1. Sc₃C₄ (scandium carbide) (P4/mmm): r²SCAN mass density 3.60 g/cm^3, cohesive energy 6.63 eV/atom, density of states at the Fermi energy 0.273 per eV per atom
2. PtInS₄ (platinum indium sulfide) (P2/m): r2SCAN+rVV10 magnetic moment per atom 0.0 μ_B/atom
3. PbIr4Te3 (P63/mmc): r²SCAN mean atomic volume 20 Å^3/atom
4. Pr₂PtGeRu₂O₁₂ (P312): HSE06 (remark: 4f levels left out) computed electronic band gap 2.0 eV
5. Mg₁₇Ni₈Ga₉O₁₇ (magnesium nickel gallium oxide) (P4/mmm): r²SCAN mean atomic volume 10 Å^3/atom
6. YCu₃Ge₂ (yttrium copper germanide) (P6/mmm): r²SCAN formation energy -0.3 eV/atom
7. YScO₂(O₂) (P2/m): r²SCAN mass density 4.67 g/cm^3, E_compound − E_competing phases 66 meV/atom, cohesive energy 6.41 eV/atom
8. NiSc₂O₅ (nickel scandium oxide) (P1̄): HSE06 computed electronic band gap 1.9 eV
9. NaSr₃Ti₂V₂N₈ (P4mm): r²SCAN mass density 4.46 g/cm^3, E_compound − E_competing phases 53 meV/atom, cohesive energy 5.32 eV/atom, density of states at the Fermi energy 0.09 per eV per atom
10. NaCrF₆ (sodium chromium fluoride) (R3̄): r2SCAN+U mean atomic volume 14 Å^3/atom
11. K₂Hg₂O₂(O₂) (Cmmm): r²SCAN mean atomic volume 18 Å^3/atom
12. MnFe₃In₄O₁₂ (manganese iron indium oxide) (C2/c): r2SCAN+U+rVV10 computed electronic band gap 1.5 eV
13. HoCrTeO₆ (P3̄1c): r2SCAN+U bulk elastic modulus 168 GPa
14. Co₂Sn₃Te₃ (cobalt tin telluride) (R3̄): r²SCAN mean atomic volume 24 Å^3/atom
15. ScTa₆Ge (scandium tantalum germanide) (Cmcm): r²SCAN formation energy -0.2 eV/atom
16. In₂N (indium nitride) (P3m1): PET-MAD, harmonic, on a structure that the potential relaxed and DFT didn't lowest zone-center optical phonon frequency (MLIP, imaginary shown as negative) 3 cm-1, highest Γ-point phonon frequency without LO-TO splitting (machine-learning potential) 597 cm-1, lowest cell-doubling zone-boundary phonon frequency (MLIP, imaginary modes shown as negative) -20 cm-1, imaginary soft-mode frequency from an ML potential (most negative value, 0 if none) -20 cm-1, upper limit of the phonon spectrum predicted by an ML potential 597 cm-1